First-principles data

Formula; Symmetry; System; Theory; Oxygen-17 hyperfine interaction tensor eigenvalue closest to zero [MHz]; Intermediate-magnitude principal value of the ¹⁷O hyperfine tensor [MHz]; Principal component of A(¹⁷O) with the largest absolute value [MHz]; Core-polarization contribution to the ¹⁷O isotropic hyperfine coupling constant [MHz]
quartz (SiO2); P3221; defect pair of a gallium atom occupying a silicon lattice site and a nitrogen atom occupying an oxygen lattice site (Ga_Si–N_O), charge 0, spin 1, about C1 symmetry, nucleus: O with 1 Si at 1.59 Å and 1 Ga at 1.77 Å, 2.86 Å from the atom with the most spin; HSE06; -1.10; -1.29; -5.56; 0.89
m-HfO2; -; defect pair of nitrogen at an interstitial site and nitrogen at an interstitial site (N_i–N_i), charge -1, spin 1/2, about Ci symmetry, nucleus: O with 4 Hf at 2.13 to 2.35 Å, 2.57 Å from the atom with the most spin, mean of 2 alike; HSE06; -0.01; -0.14; -1.51; 0.02
alpha-Al2O3; R-3c; hafnium atom occupying an aluminum lattice site (Hf_Al), charge 0, spin 1/2, about C3 symmetry, nucleus: O with 3 Al at 1.83 to 1.96 Å and 1 Hf at 2.03 Å, 2.03 Å from the atom with the most spin, mean of 3 alike; HSE06; 4.81; 4.92; -5.08; 1.43